Calculated properties

We ran PBE on the (110) surface of Hf2TiN3 in I4/mmm (4.5 Å film) and found that its WF is 2.6 eV. We ran r2SCAN on the (111) surface of vacancy-ordered double perovskite Rb2TeCl6 in Fm-3m (6.1 Å film) and found that its CBM depth below vacuum is 3.4 eV.